| Formula | Symmetry | Case | Method | Remark | Result |
|---|---|---|---|---|---|
| Ti$_{3}$ZnN(10$\bar{1}$0) | P6$_{3}$/mmc | film thickness 19.6 Å | LDA | - | calculated band gap 0.00 eV |
| Mn$_{3}$Rh$_{2}$Se$_{8}$ | C2/m | - | r2SCAN | not the ground state | V/N 21.8 Å3/atom |
| Ca$_{2}$Ta$_{2}$O$_{7}$(110) | C2/m | film thickness 5.4 Å | HSE06 | - | mean NN distance 1.922 Å; film thickness (nucleus to nucleus) 4.524 Å; minimum interatomic distance 1.827 Å |
| Zr$_{3}$Nb$_{2}$MoN$_{6}$ | P$\bar{6}$m2 | - | rev-vdW-DF2 | doubtful: it includes the strain energy of another functional's geometry | formation enthalpy -1.48 eV atom⁻¹ |
| FePtCu$_{2}$ | P4mm | - | MACE-MPA-0 (machine-learned potential) | - | isotropic shear modulus μ (Hill approximation) 68.26 GPa; aggregate Young's modulus Y (VRH) 179.8 GPa; second-order elastic constant C$_{11}$ 266.1 GPa; second-order elastic constant C$_{12}$ 86.79 GPa; second-order elastic constant C$_{13}$ 138.5 GPa; second-order elastic constant C$_{33}$ 212.9 GPa |
| CdZn$_{2}$SeTe$_{2}$ | I$\bar{4}$m2 | - | r2SCAN | - | cell length a 4.314 Å; length of lattice vector c 18.42 Å |
| YHf$_{2}$N$_{3}$ | C2/m | B-on-N substitution ($\mathrm{B_{N}}$) (site 1 of 2), substituted fraction x = 1/15 | MACE-MPA-0 (machine-learned potential) | - | substitutional energy 2.49 eV |
| PtPdSn$_{4}$ | P4/mmm | neutral Sn vacancy defect ($\mathrm{Vac_{Sn}}$), 24-atom simulation cell, with respect to the elemental phases | rev-vdW-DF2 | doubtful: it includes the strain energy of another functional's geometry | formation enthalpy 0.57 eV |
| Zn₃SSeTe | #44 | - | r2SCAN | - | cell length a 4.062 Å; lattice parameter b 4.063 Å; length of lattice vector c 17.05 Å; density 5.134 g/cm^3; mean NN distance 2.445 Å; minimum interatomic distance 2.381 Å |
| MgGaAlO$_{4}$ | Cm | neutral Mg-on-Ga antisite ($\mathrm{Mg_{Ga}}$), 28-atom host supercell | DD-RSH-CAM | - | calculated maximum bandgap in the neighbourhood of the Fermi energy 4.369 eV; calculated E$_{LUMO}$ − E$_{HOMO}$ 2.732 eV; net spin magnetic moment per cell 1 μ_B; largest atomic spin magnetic moment 0.753 μ_B |
| La$_{4}$Sc | I4/mmm | - | rMS-RPBEl | doubtful: it includes the strain energy of another functional's geometry | formation enthalpy 0.03 eV atom⁻¹ |
| wolframite-type GaNbO$_{4}$(001) | - | film thickness 12.4 Å | LDA | doubtful: it includes the strain energy of another functional's geometry | surface formation energy 1.60 J/m^2 |
| CaAg$_{5}$In | I$\bar{4}$m2 | - | PBEsol | - | density of electronic states g(E) within roughly 0.4 eV on either side of the Fermi level 0.377 states/eV per atom |
| Ge$_{6}$TeSe$_{5}$ | Cm | - | r2SCAN | doubtful | harmonic average of the effective mass of holes over crystal directions 0.255 mₑ |
| Ge$_{2}$SnTe$_{4}$(110) | C2/m | film thickness 3.9 Å | SevenNet-0 (machine-learned potential) | - | surface formation energy 0.12 J/m^2 |
| Ti6RuFe | I4/mmm | (100) surface, 8.5 Å film | HSE06 | - | E$_{vac}$ − E$_{F}$ 4.08 eV |